Pt<sub>12</sub>Mn<sub>3</sub>Sc (space group P4/mmm, tetragonal) / PBEsol / magnetization M 0.8 μB per atom
La2MnZnAs2S2 (space group P-4m2) / HSE06 / magnetization M 0.0 μB per atom